First-principles data

MACE-MPA-0 (machine-learned potential) predicts that the (11-20) surface of InGa4As5 (R3m) (6.2 Å film) has a surface energy γ of 0.53 J m⁻².
PET-OMat-S (machine-learned potential) gives the (010) facet of Ga5AsSb4 (Cm) (film thickness 8.5 Å) a surface energy γ of 0.45 J m⁻².